DFT results

- 1T-PtSe2 (space group P-3m1), -1% biaxial strain in the (0001) plane: rev-vdW-DF2 density of states N(E) averaged over approximately E_F ± 0.2 eV 0.211 states/eV per atom, Fermi-surface average of v_F 3.956 10⁵ m/s, strain energy 2.258 meV/atom, average in-plane normal stress (+ tensile, − compressive) -1.712 GPa
- AgDyS2 (space group R-3m, #166): PBE density of states N(E) averaged over approximately E_F ± 0.2 eV 1.202 states/eV per atom, Fermi-surface average of v_F 0.675 10⁵ m/s, spin polarization around the Fermi energy -96.02 %, max. atomic spin moment m_s 4.691 Bohr magnetons
- TiNbCu3 (space group I4mm, #107): LDA density of states N(E) averaged over approximately E_F ± 0.2 eV 0.679 states/eV per atom, max. atomic spin moment m_s 0.001 Bohr magnetons
- W3Se4Te2 (space group P3m1, #156): optB88-vdW density of states N(E) averaged over approximately E_F ± 0.2 eV 0.385 states/eV per atom
- Sn4C3Ge (space group P3m1, #156), under biaxial strain of -3.6% in the (11-20) plane: LDA density of states N(E) averaged over approximately E_F ± 0.2 eV 0.112 states/eV per atom, strain energy 31.06 meV/atom, average in-plane normal stress (+ tensile, − compressive) -7.892 GPa
- BaMg2Pb2 (space group P4/nmm, #129), under biaxial strain of +1.5% in the (001) plane, other dimensions fixed: TPSS (remark: doubtful) density of states N(E) averaged over approximately E_F ± 0.2 eV 0.266 states/eV per atom
- Rb2Sn2O5 (space group P4/mmm), -1.2% uniaxial strain along [100]: PBE density of states N(E) averaged over approximately E_F ± 0.2 eV 0.099 states/eV per atom, strain energy 0.379 meV/atom, stress along the uniaxial loading direction (positive for tension) -0.606 GPa
- L10-ordered MnGa, 9 GPa: r2SCAN density of states N(E) averaged over approximately E_F ± 0.2 eV 0.388 states/eV per atom, Fermi-surface average of v_F 6.350 10⁵ m/s, spin polarization around the Fermi energy -29.19 %, max. atomic spin moment m_s 2.837 Bohr magnetons
- ErNiBi (space group F-43m, #216), at the lattice parameters of ScNiBi: r2SCAN (remark: doubtful) density of states N(E) averaged over approximately E_F ± 0.2 eV 0.365 states/eV per atom, spin polarization around the Fermi energy -81.79 %
- TiPd2Cd (space group P4/mmm, #123): r2SCAN density of states N(E) averaged over approximately E_F ± 0.2 eV 0.704 states/eV per atom, Fermi-surface average of v_F 3.742 10⁵ m/s
- NiCoSi4 (space group R-3m, #166): PBE density of states N(E) averaged over approximately E_F ± 0.2 eV 0.192 states/eV per atom
- ordered Sn0.1Ge0.7Si0.2 (space group R3m, #160), under biaxial strain of -2% in the (0001) plane: PBE density of states N(E) averaged over approximately E_F ± 0.2 eV 0.077 states/eV per atom, strain energy 9.236 meV/atom, average in-plane normal stress (+ tensile, − compressive) -2.984 GPa
- ScTl2P2As (space group P-6m2, #187): PBE+D3(BJ) density of states N(E) averaged over approximately E_F ± 0.2 eV 0.281 states/eV per atom
- ErRuNiSi2 (space group I-4m2): PBE density of states N(E) averaged over approximately E_F ± 0.2 eV 1.063 states/eV per atom, spin polarization around the Fermi energy -58.95 %, max. atomic spin moment m_s 2.565 Bohr magnetons
- HfZrVN3 (space group P3m1, #156): r2SCAN (remark: doubtful) density of states N(E) averaged over approximately E_F ± 0.2 eV 0.490 states/eV per atom
- IrCoAl2 (space group Fm-3m): r2SCAN density of states N(E) averaged over approximately E_F ± 0.2 eV 0.357 states/eV per atom, Fermi-surface average of v_F 3.524 10⁵ m/s
- Fe2CoPd (space group P4/mmm, #123), -3.6% uniaxial strain parallel to [001]: PBEsol density of states N(E) averaged over approximately E_F ± 0.2 eV 0.730 states/eV per atom, Fermi-surface average of v_F 3.322 10⁵ m/s, spin polarization around the Fermi energy -61.19 %, max. atomic spin moment m_s 2.796 Bohr magnetons
- GeWS3Se (space group P3m1, #156), 3 GPa: rev-vdW-DF2 density of states N(E) averaged over approximately E_F ± 0.2 eV 0.326 states/eV per atom
- ordered Hf0.25Ti0.75 (space group Imm2, #44): PBE density of states N(E) averaged over approximately E_F ± 0.2 eV 1.050 states/eV per atom, Fermi-surface average of v_F 2.641 10⁵ m/s
- TaZrTi2N4 (space group C2/m, #12), at the lattice parameters of HfZrTi2N4: r2SCAN density of states N(E) averaged over approximately E_F ± 0.2 eV 0.417 states/eV per atom
- WSeTe, 2D sheet, ε_xx = +6%, other strain components zero, x ∥ shortest lattice vector: PBE (remark: doubtful) density of states N(E) averaged over approximately E_F ± 0.2 eV 0.130 states/eV per atom
- TiGe (space group P6_3/mmc, #194), initialized in the NiAs-type phase: r2SCAN (remark: doubtful) density of states N(E) averaged over approximately E_F ± 0.2 eV 0.352 states/eV per atom
- CoGe (space group F-43m, #216): PBEsol density of states N(E) averaged over approximately E_F ± 0.2 eV 0.626 states/eV per atom, Fermi-surface average of v_F 5.017 10⁵ m/s, relative energy E_rel (reference: P213 structure) 819.6 meV/atom
- NiAuSn8 (space group C222, #21), under biaxial strain of +3% in the (001) plane, other dimensions fixed: PBEsol density of states N(E) averaged over approximately E_F ± 0.2 eV 0.447 states/eV per atom, average in-plane normal stress (+ tensile, − compressive) 3.737 GPa